Calculated properties

a-In–Ga–Zn–O with cation ratio In:Ga:Zn = 3:1:2, O atom (bonded to 1 In, 1 Ga and 1 Zn; 3.05 Å from the defect) at an O vacancy (charge 0; the missing O was bonded to 1 In and 3 Zn; nearest metals In at 1.7 Å, Zn at 2.0 Å, Zn at 2.3 Å, Zn at 2.5 Å and Zn at 3.4 Å) | HSE06 on r2SCAN geometries (remark: such values missed their lab check; a learned potential made the glass; it may ionize in a larger cell) | oxygen-17 quadrupolar coupling C_Q 5.43 MHz
Al(CH2CHCH2)(CH3)2 adsorbed on the Al/Ni termination of NiAl(110) | rev-vdW-DF2 (remark: this method missed its lab check on binding energies) | harmonic Gibbs free energy of adsorption at 10 Pa and 200 °C 0.06 eV | harmonic Gibbs free energy of adsorption at 10 Pa and 300 °C 0.35 eV | harmonic Gibbs free energy of adsorption at 10 Pa and 400 °C 0.64 eV
vapor-phase elimination of atomic O from MoO2H2 to give Mo(O)H2 | B2GP-PLYP-D3(BJ)//ωB97X-D3(BJ) (remark: not checked against measurements) | bond dissociation energy D_0 6.81 eV
TiSi2 (titanium disilicide) in #70, free-standing 0.75 nm diameter [100] nanowire, crystal axes a, b, c in increasing length, each repeating unit containing 15 atoms as Ti5Si10 | r2SCAN | broken-bond fraction of the ideal bulk-truncated structure (bulk bonds ≤ 3.06 Å) 32 % | share of atoms with fewer nearest neighbours than in the bulk (ideal cut) 87 %
scandium-doped In2O3 (Ia-3) with [Sc_In] = 1.9×10²¹ cm⁻³ (6.25% of that sublattice), periodically repeated neutral dopants, site with 6 O neighbors and point symmetry 2, r2SCAN lattice constants of the pristine host, no SOC | HSE06 on r2SCAN geometries (remark: not checked against measurements; another form is close in energy, and other methods may prefer it) | CB velocity ratio (doped/undoped, corrected for zone folding, at the E_F expected for 1 e⁻ per dopant) 0.98 | Bloch character of the unfolded conduction band at the filling level for one electron per dopant atom 96 % | Sc character of the CB (at E_F for 1 e⁻ per dopant) 1.3 % | projected weight of the undoped conduction band on the atom to be replaced, at the level one electron per dopant would reach 3.2 %
gaseous Ru(Me-amd)(CO), name: carbonyl(N,N'-dimethylacetamidinato)ruthenium | ωB97X-D3(BJ) | center-to-ligand d_min(Ru–N) 2.009 angstrom | max. central atom-ligand distance d(Ru-N) 2.147 angstrom | center-to-ligand Ru-C separation 1.843 angstrom | smallest angle subtended at ruthenium by its carbon and nitrogen neighbours 100 degrees | widest C–Ru–N angle 163 degrees | ∠N–Ru–N 63 degrees
B at the Σ9 (221)[1-10] symmetric tilt boundary in body-centred cubic Mo, 1.12 solutes per nm² of boundary | PBEsol (remark: the same calculation in r2SCAN missed its lab check) | strongest-binding-site segregation energy, relative to the most stable site in bulk Mo (negative if bound) -2.90 eV
amorphous WO3 with 4.1 OH per nm² (a model of tungsten's native oxide), methoxo(methyl)bis(methylcyclopentadienyl)hafnium adsorbed, 1.46 nm² cell | rev-vdW-DF2//r2SCAN+rVV10 (remark: not checked against measurements; one patch of a glass that a learned potential made) | adsorption energy of the intact molecule, negative when bound -1.17 eV
RuSi (ruthenium monosilicide) in #221, F trapped at a vacancy of Ru, F neighboring 3 Si and 1 Ru, vacancy creation included, reference states: F2(g) for added F, elemental ruthenium for removed Ru | r2SCAN+rVV10 on rescaled r2SCAN geometries (remark: not checked against measurements) | heat of solution without zero-point correction 1.59 eV | heat of solution with the ZPE correction calculated in r2SCAN 1.60 eV
gas-phase reaction GaF(OH)2 → GaF(OH) + OH | a collision-limit estimate on ωB97M-V//PBE0-D3(BJ) (remark: not checked against measurements) | log10 of the upper limit to the high-pressure-limit rate constant (s⁻¹) at 200 °C -27.4 | log10 of the upper limit to the high-pressure-limit rate constant (s⁻¹) at 300 °C -19.4 | log10 of the upper limit to the high-pressure-limit rate constant (s⁻¹) at 400 °C -13.9
bare (0001) face of Ru, one impact of a neutral 15 eV Ar atom, incident along the normal, aimed at a point 0.1 Å from the middle of the widest gap between the top atoms, on a line that passes 1.46 Å from Ru at the top and 1.58 Å from Ru at the top, slab at 0 K, at the moment of the greatest force on the projectile | PBEsol on r2SCAN geometries (remark: not checked against measurements; one trajectory, not a mean) | relative potential energy (reference: substrate at rest, projectile far from the surface) 9.85 eV
BSG oxide with a 4:15 B-to-Si atomic ratio (simulation cell Si30B8O72), reaction B-O + NH3 → B-NH2 + H-O of one molecule with one B-O bond, at one 1.37 Å bond picked for a low transition state, with the attacked B bonded to 3 O, and the leaving O to 1 B and 1 Si at an angle of 124° to the bond, with the molecule beside it, before it reacts | r2SCAN+rVV10 (remark: the glass is a bond-switching model) | net Bader charge of the boron atom under attack 2.44 e | Bader charge on the leaving O atom -1.62 e | atoms-in-molecules (AIM) net charge of the molecule's nitrogen -1.34 e | net atomic charge of the transferred H from Bader analysis 0.49 e
HfZrO4 (HZO) in #2, Cu replacing Zr (CuZr), ordered phase of the alloy | r2SCAN (remark: the spin is unsure) | unpaired electron count at charge +3 0.0 | unpaired electron count at charge +2 1 | unpaired electron count at charge +1 0.0 | unpaired electron count at charge -2 1 | unpaired electron count at charge -3 0.0 | μ_Cu in the PAW sphere at defect charge state q = +2 0.03 Bohr magnetons
one Au atom on free-standing monolayer 1H-MoSe2 with one Se vacancy in the upper face, at the transition state for passing through | r2SCAN+rVV10 | E_def of the sheet 5.41 eV
Dy-substituted rutile TiO2 (8-f.u. supercell, 2 Dy_Ti, 1 oxygen vacancy), lowest-energy atomic arrangement found, Imm2 after optimization at zero stress | DD-PBE0 on r2SCAN+rVV10 geometries (remark: not checked against measurements; 4f levels left out) | calculated band gap 4.26 eV
BHF2* on Ir(211) | rev-vdW-DF2 (remark: some starts fell apart, so it may be short-lived) | vibrational zero-point energy change accompanying adsorption 0.02 eV | q_ads (Bader) -0.04 e | ΔΦ upon adsorption (1 adsorbate per 1.09 nm²) -0.06 eV | highest adsorbate normal-mode frequency (harmonic approximation) 2614 cm-1
PtAl in P213, free-standing 0.49 nm thick (100) film, 4 atomic layers, both faces Al/Pt-terminated and cut 0.92 Å above the next Al/Pt layer | r2SCAN | N(E_F) 0.335 states/(eV atom)
germanium-I, Sn–vacancy pair (SnGe–VGe), net spin moment: 1 μB for charge -1, 0 μB for charge -2 | HSE06 (remark: it has rearranged away from the named sites; depends on the cell's size; such barriers missed their lab check, and real ones can be far lower) | Marcus activation energy for electron capture by the defect in charge state -1 2.20 eV | Marcus-theory energy barrier to hole capture, initial charge -2 1.18 eV
reaction AlH3(N(CH3)3)(g) → AlN(s) + 3 CH4(g) | rev-vdW-DF2 (remark: this method missed its lab check, putting depositions too far uphill) | electronic contribution to the reaction energy -4.87 eV | reaction free energy at 200 °C with each gas at 1 bar -5.97 eV | reaction free energy at 300 °C with each gas at 1 bar -6.21 eV | reaction free energy at 400 °C with each gas at 1 bar -6.44 eV
bilayer of α-In2Se3-type In2S3 (fourfold side down) in AbBcA CbBaC stacking, bottom-up stacking notation, uppercase anions | HSE06-D3(BJ) on r2SCAN+rVV10 geometries (remark: not checked against measurements; a layer's own planes slip at some shifts, so it may keep its form only by symmetry) | ΔV (top vacuum − bottom vacuum) -3357.2 mV
reactant complex of the gas-phase reaction HfCpCl3 + Si(NH2)3 → HfCpCl2 + SiCl(NH2)3, doublet; second reactant: a molecular model of a K centre, which is a threefold Si with an unpaired electron; surface modeled: silicon nitride | ωB97X-D3(BJ) | Hf–Cl distance (bond broken in the reaction) 2.49 angstrom | hafnium-chlorine bond order from Mayer analysis for the bond that the reaction breaks 0.88 | Si–Cl separation for the bond created by the reaction 3.29 angstrom | MBO of the Si–Cl bond that forms in the reaction 0.03
Si–Si bond cleavage in the silicon cluster model Si(OH)3-SiH3 by aqueous HO2⁻ with the O–O bond left intact, extra explicit waters: 3, etchant: 1 M, mechanism: associative | ωB97M-V/C-PCM//B3LYP-D4 (remark: this method missed its lab check; the change with temperature is unreliable) | per-bond log10 TST rate (rate in s⁻¹) for 1 M etchant at T = 80 °C 7.6
Cu2O (dicopper oxide) in #224, As replacing Cu (AsCu) | HSE06 | ZPL (h⁺ capture at q = -1) 1.53 eV | Franck–Condon relaxation energy on hole trapping by the -1 charge state 0.90 eV | luminescence band maximum for radiative capture of a hole by the defect with charge -1 0.63 eV | spectral width of the emission at T = 300 K (h⁺ capture, initial q = -1) 0.51 eV
gas-phase reaction FeF3 → FeF2 + F | r2SCAN-D4//PBE0-D3(BJ) | bond dissociation energy at 298 K (as an enthalpy) 380.4 kJ/mol